First-principles data

Q: What does r2SCAN-D4//ωB97X-D3(BJ) give for the gas-phase reaction Si(CH3)2(N(CH3)2)2 + SiH(OSiH3)3 → SiH(CH3)2(N(CH3)2) + Si(OSiH3)3(N(CH3)2) (second reactant: a molecular model of a hydride; surface modeled: silica) (remark: not checked against measurements)?
A: The ΔH_rxn at 298 K is -8.9 kJ/mol.

Task: estimate the CCSD(T)//PBE0-D3(BJ) result for the gas-phase reaction YBr3 + H2O → YBr2(OH) + HBr (remark: not checked against measurements).
Answer: enthalpy of reaction at 298 K 38.6 kJ/mol

Q: What does HSE06 on r2SCAN geometries give for an O atom (bonded to 1 In, 1 Ga and 1 Zn; to 1 In, 1 Ga and 2 Zn without the defect; 3.11 Å from the defect) at interstitial H (charge -1; as a hydroxyl; nearest metals Zn at 2.2 Å, Zn at 2.4 Å, In at 2.8 Å, Ga at 2.9 Å and Zn at 3.1 Å) in a-InGaZnO₄ (remark: such values missed their lab check; a learned potential made the glass; metals trap two of the electrons, and in HSE06 such forms are almost never as stable as charge +1; includes a lasting rearrangement of the glass)?
A: The ¹⁷O NMR quadrupolar coupling parameter C_Q is 5.16 MHz.

Task: estimate the HSE result for polar orthorhombic (Pca21) Hf0.5Zr0.5O2 with Lu on 12.5% of the cation sites and Nb on 12.5% of the cation sites (stress-free, one quasi-random Hf12Zr12Lu4Nb4O64 cell) (remark: not checked against measurements).
Answer: computed band gap (counting any defect levels) 4.7 eV